Calculated properties

* trigonal Cd$_6$S$_5$Se (space group P31m): HSE12 calculated E$_g$^dir 2.421 eV
* CsGaAsH (space group P3m1), on the lattice of CsGaPH: HSE06 calculated E$_g$^dir 2.083 eV
* hexagonal Hf$_2$N$_2$Se (space group P6$_3$/mmc): DSH calculated E$_g$^dir 2.963 eV
* rhombohedral CS$_2$ (space group R-3c): rev-vdW-DF2 calculated E$_g$^dir 2.938 eV